Computed values

r2SCAN+rVV10 predicts that a free-standing (110) film of 12 cation layers cut from zinc blende (F-43m) AlN (Miller indices referred to a 4.4 × 4.4 × 4.4 Å cell, clean surface) (remark: not checked against measurements) has a surface stress along the cell's 3.08 Å edge (positive if tensile) of -1.90 N/m, a surface stress perpendicular to the cell's 3.08 Å edge (positive if tensile) of 0.09 N/m and a magnitude of the shear surface stress along the cell's 3.08 Å edge of 0.01 N/m.